Calculated properties

Within GGA-PBEsol, Ca2HgPb [Fm-3m] (remark: without LO-TO splitting) is found to have a highest-frequency Γ mode without LO–TO splitting of 165 cm⁻¹. Within SOGGA, MgHg$_{3}$SeTe$_{3}$ [R3m, rhombohedral] ((0001) biaxial strain, ε = +1.6%) is found to have a volume per atom of 33.0 A^3/atom.